DFT results

- TiNbRu4Al2 (space group R-3m), neutral Ru-on-Ti antisite, 32-atom cell, from the pure elements: PBE (remark: doubtful: it includes the strain energy of another functional's geometry) defect formation energy 2.5 eV